Q: What does PBEsol give for Ir3Ga (space group Pm-3m, #221)?
A: The elastic constant C44 is 149.0 GPa, the Poisson's ratio (Hill average) is 0.357, the longitudinal speed of sound in a polycrystal is 4.803 km/s, the transverse speed of sound in a polycrystal is 2.264 km/s and the elastic Debye temperature is 313.9 K.

As measured, ZrN (Fm-3m) has a C44 of 138 GPa (rock salt).
Q: What does PBEsol give for rock-salt ZrN (space group Fm-3m, #225)?
A: The elastic constant C44 is 124.0 GPa.

In experiments on CdTe (F-43m), the Debye temperature is 160 K (calorimetric, limit T to 0 K). In experiments on CdTe (zincblende, F-43m), the Poisson's ratio is 0.41, the longitudinal speed of sound is 3.35 km/s and the transverse speed of sound is 1.7 km/s (300 K).
Task: estimate the LDA result for B1 CdTe.
Answer: elastic constant C44 17.59 GPa, Poisson's ratio (Hill average) 0.321, longitudinal speed of sound in a polycrystal 3.661 km/s, transverse speed of sound in a polycrystal 1.879 km/s and elastic Debye temperature 210.6 K

Task: estimate the PBEsol result for LaCu (space group Pm-3m, #221).
Answer: elastic constant C44 22.61 GPa, Poisson's ratio (Hill average) 0.359, longitudinal speed of sound in a polycrystal 3.393 km/s, transverse speed of sound in a polycrystal 1.590 km/s and elastic Debye temperature 187.1 K

Task: estimate the PBE result for fcc Ti.
Answer: elastic constant C44 57.91 GPa

Q: What does MACE-MPA-0 (machine-learned potential) give for BaCdSnH2 (space group P3m1, #156)?
A: The elastic constant C44 is 29.81 GPa.

Task: estimate the MACE-MPA-0 (machine-learned potential) result for CuCd2ZnO4 (space group P3m1, #156).
Answer: elastic constant C44 15.14 GPa

Task: estimate the PBE result for BaPb2Bi2 (space group P-3m1, #164).
Answer: elastic constant C44 10.27 GPa, Poisson's ratio (Hill average) 0.412, longitudinal speed of sound in a polycrystal 1.933 km/s, transverse speed of sound in a polycrystal 0.748 km/s and elastic Debye temperature 72.77 K